* CdCl2 (R-3m), sheet, 5 layers: r2SCAN+D3(BJ) (remark: doubtful) orientationally averaged effective hole mass (harmonic average) 4.646 mₑ
* Nb6Mo5Ge (Immm): GGA-PBEsol electronic density of states near the Fermi level (within about 0.4 eV) 0.627 states/eV per atom, shear modulus (VRH average) 78.81 GPa, VRH-averaged elastic modulus E 211.3 GPa, Voigt-Reuss-Hill Poisson ratio ν_VRH 0.340, longitudinal acoustic velocity (polycrystalline average) 5.878 km s⁻¹, S-wave velocity of the polycrystalline material 2.891 km s⁻¹
* lithium arsenide (P63/mmc), (0001) surface plane, film thickness 15.6 Å: GGA-PBEsol mean NN distance 2.529 angstrom, film thickness measured between the outermost atomic centers 14.03 angstrom, smallest interatomic separation 2.497 angstrom
* YO2 (C2/m), (010) surface plane, film thickness 9.3 Å: LAK (remark: doubtful: it includes the strain energy of another functional's geometry) surface energy per unit area 1.56 J/m2
* BaRuRhP2 (I-4m2), neutral Ru vacancy, 25-atom cell, from the pure elements: r²SCAN formation enthalpy 2.11 eV
* ZrS2I2 (C2/m), neutral vacancy on the Zr sublattice, 30-site supercell: HLE16 total spin magnetic moment of the cell 2 μB, highest spin moment of any atom 0.360 μB
* Ba3IrC3N3 (P63/m): r²SCAN V/N 21.5 Å³ per atom
* Ta3TiRu4 (Im-3m): SevenNet-0 (machine-learned potential) V/N 15.7 Å³ per atom
* MnFeSi (P-62m), (10-10) surface plane, film thickness 5.5 Å: GGA-PBEsol work function φ 4.62 eV
* LaNi2SnP, (100) film, about 11 Å thick (on the ordered crystal's own axes), with Y for the outermost La: HSE electronic density of states near the Fermi level (within about 0.2 eV) 0.463 states/eV per atom
* barium zirconate (I4/mcm), substitutional C on the O site (6-fold site), x_C = 16.7%: DFT-LDA total spin magnetic moment of the cell 1.915 μB, highest spin moment of any atom 0.464 μB
* Ni5Ge (C2/m), (100) surface plane, film thickness 14.7 Å: r²SCAN surface energy per unit area 2.33 J/m2
* Sc4Pt2CuZn, (11-20) film, about 9 Å thick ({110} on the underlying cubic axes), with Ni for the outermost Cu: r²SCAN calculated bandgap 0.00 eV
* Ba3Ti2MnO9 (P-3m1), neutral vacancy on the Ti sublattice, 30-site supercell: GGA-PBEsol calculated E_LUMO − E_HOMO 0.000 eV
* Ca6IrAg5 (C2/m), substitutional Cd on the Ag site (next to 8 Ca), substituted fraction x = 1/15: DFT-LDA electronic density of states near the Fermi level (within about 0.4 eV) 0.593 states/eV per atom
* In2GaAl3Sb6 (P1), neutral vacancy on the Sb sublattice (site 3 of 3), 36-atom supercell, elemental reference states: BEEF-vdW (remark: doubtful: it includes the strain energy of another functional's geometry) formation enthalpy 2.16 eV
* Ti3V2C5 (C2/m), neutral vacancy on the vanadium sublattice, 30-site supercell: r²SCAN electronic density of states near the Fermi level (within about 0.4 eV) 0.300 states/eV per atom
* CsNa5Bi2 (P3m1): DFT-LDA (remark: doubtful: it includes the strain energy of another functional's geometry) enthalpy of formation -0.43 eV atom⁻¹
* Sr5Pt2Sn (Fmmm), substitutional Zn on the Pt site, substituted fraction x = 1/8: PET-OMat-S (machine-learned potential) substitution energy E_sub 1.43 eV
* MoRuNi (P21/m), (010) surface, 8.4 Å film: GGA-PBEsol electronic density of states near the Fermi level (within about 0.2 eV) 1.139 states/eV per atom
* lead(II) oxide (P212121), (100) surface plane, film thickness 7.9 Å: DFT-LDA (remark: doubtful: it includes the strain energy of another functional's geometry) surface energy per unit area 0.26 J/m2
* NaFeGe2O6 (C2/c), neutral Fe vacancy, 40-atom cell, from the pure elements: GGA-PBEsol (remark: not the ground state) formation enthalpy 3.86 eV
* MgHg2ZnS4 (P3m1): HSE calculated widest band gap in the vicinity of the Fermi level 1.369 eV, calculated E_LUMO − E_HOMO 1.369 eV
* MgPtCuIn (F-43m), (110) surface, 11.2 Å film: r2SCAN-L electronic density of states near the Fermi level (within about 0.2 eV) 0.361 states/eV per atom
* Ga5AlAs2Sb4 (Pm), neutral Sb interstitial, 24-atom cell, from the pure elements: GGA-PBEsol formation enthalpy 2.52 eV
* AuCu2Zn, (100) film, thickness ≈ 8 Å, Pd substituted for the outermost Au: SG4 (remark: doubtful) electronic density of states near the Fermi level (within about 0.2 eV) 0.400 states/eV per atom
* HfZrNb2Si2 (I4mm), (100) surface plane, film thickness 3.8 Å: rev-vdW-DF2 (remark: doubtful: it includes the strain energy of another functional's geometry) surface energy per unit area 2.52 J/m2
* NbVW2Ti4C8 (C2/m): r²SCAN V/N 10.2 Å³ per atom
* Cr2AgSe4 (I41/amd), Pd substituting for Ag, 1 in 4: PBEsol+DMFT largest long-lived d-shell local moment in the paramagnetic state 3.117 μB, largest unscreened (instantaneous) d-shell local moment 3.360 μB
* Co2AgCu2Al5 (Cm), (010) surface, 4.0 Å film: HSE work function φ 4.34 eV
* In4SeS3, sheet: GGA-PBEsol orientationally averaged effective hole mass (harmonic average) 3.931 mₑ
* Mg2TiSiN4 (Pmn21), substitutional P on the N site (site 1 of 3), substituted fraction x = 1/16: HSE substitution energy E_sub 3.33 eV